formula & space group & method & calculated band gap [eV] \\
\hline
Rb2Ca(TeO3)2 & R-3m & DD-r2SCANH with spin-orbit coupling & 6.53 \\
Ba$_3$CTe & P4/mbm & r2SCAN+rVV10 & 0.00 \\
AgZn2InTe4 & I-42m & hybrid DFT (HSE06) & 1.53 \\
Ca$_4$GeS$_5$ & Imm2 & hybrid DFT (HSE06) & 1.67 \\